Calculated properties

compound	symmetry	case	functional	remark	electron affinity (EA) [eV]	measured
CoI$_{3}$	C2/m, No. 12	two-dimensional (2D) nanosheet, 3 layers	revTPSS	-	4.65	-
HfNAt	Pmmn, No. 59	two-dimensional (2D) nanosheet, 1 layer	r²SCAN+D3(BJ)	-	3.74	-
(001) BiSO$_{3}$F surface	P2$_{1}$/m, No. 11	12.9 Å film	HSEsol+SOC	-	4.27	-
InSb$_{2}$S$_{4}$F	-	two-dimensional (2D) nanosheet	hybrid DFT (HSE06)	-	3.88	-
(110) wolframite-type ZnMoO$_{4}$ surface	-	10.8 Å film	TASK	-	5.21	-
SrCaI$_{4}$	P2/m, No. 10	two-dimensional (2D) nanosheet, 2 layers	rev-vdW-DF2	-	2.98	-
YZnPS	-	neutral point defect P$_\text{S}$ in a sheet, 32-atom cell	HISS	doubtful	5.73	-
Ba2Nb2O7	C2/m	(110) surface, 12.4 Å film	HISS+SOC	-	1.50	-
(010) Ga$_{5}$AlN$_{3}$Sb$_{3}$ surface	Cm, No. 8	16.7 Å film	rev-vdW-DF2	-	4.34	-
SrScCuTe3	Cmcm	(110) surface, 4.0 Å film	GAM	-	3.82	-
(0001) Sn surface	P6$_{3}$/mmc, No. 194	7.6 Å film, hydrogen-capped	WC	-	4.40	-
AgHg2BSe4	I-4	(100) surface, 14.4 Å film	r²SCAN+D4	-	5.17	-
Zr$_{2}$S$_{3}$Se	C2/m, No. 12	two-dimensional (2D) nanosheet, 2 layers	HSE03	-	5.22	-
(110) CsNaMgO$_{2}$ surface	C2/c, No. 15	10.0 Å film	SCAN+rVV10	-	0.54	-
(11$\bar{2}$0) ZnSe surface	R3m, No. 160	6.0 Å film	HSEsol	-	3.40	ZnSe (F-43m): electron affinity = 4.09 eV (approximate value)
Li$_{2}$TlCl$_{3}$	-	(010)-cut slab, about 8 Å thick (on the ordered crystal's own axes)	HISS+SOC	-	2.97	-
Ga3TeSeS	Cm	sheet, 2 layers	r²SCAN+D3(BJ)	doubtful	3.54	-
(110) Cd$_{2}$SSe surface	I$\bar{4}$2d, No. 122	4.2 Å film	hybrid DFT (HSE06)	-	3.52	-
(100) Cd$_{2}$Hg$_{2}$ZnSe$_{5}$ surface	I$\bar{4}$m2, No. 119	4.2 Å film	hybrid DFT (HSE06)	-	3.73	-
(110) MgLa$_{2}$O$_{4}$ surface	Cmce, No. 64	12.5 Å film	v2-sregTM	-	1.45	-
(110) MgZr$_{3}$Pt$_{2}$PdAl$_{2}$ surface	Amm2, No. 38	3.5 Å film	r²SCAN+SOC	-	3.67	-
(100) CaAg$_{2}$SiSe$_{4}$ surface	I222, No. 23	3.5 Å film	rev-vdW-DF2	-	3.99	-
(10$\bar{1}$0) Pb$_{4}$Cd$_{2}$Se$_{5}$Te surface	P$\bar{3}$m1, No. 164	7.4 Å film	hybrid DFT (HSE06)	-	3.77	-
(010) GaAl$_{2}$AsSb$_{2}$ surface	Cm, No. 8	8.5 Å film	rSCAN	-	4.12	-
(100) LiSbS surface	P2$_{1}$/m, No. 11	8.8 Å film	DFT (r2SCAN)	-	3.96	-
LaCrF6	Fm-3m	(001) surface, 4.2 Å film	PBEsol+U	-	4.05	-
CaCl$_{2}$	-	(101)-cut slab, about 14 Å thick	DFT-PBEsol	-	2.16	-
TiSn$_{2}$Pt$_{2}$Se$_{10}$	-	two-dimensional (2D) nanosheet	TM	-	5.33	-
rutile (TiO$_{2}$)	-	(110) facet, 9.8 Å film	SCAN	-	6.04	TiO2 (rutile, P42/mnm): electron affinity = 3.9 eV (approximate)
GaAl$_{2}$Te$_{3}$	C2/m, No. 12	two-dimensional (2D) nanosheet, 2 layers	PBEsol+D3(BJ)	-	3.48	-
(10$\bar{1}$0) GaAl$_{2}$As$_{3}$ surface	P6$_{3}$mc, No. 186	6.9 Å film	DFT-PBEsol	-	3.99	-
(010) PbCuF$_{4}$ surface	C2/m, No. 12	11.5 Å film	hybrid DFT (HSE06)	doubtful: the cells may differ in a second way, such as a distortion that only some of them made, so their differences needn't come from the stated change	4.84	-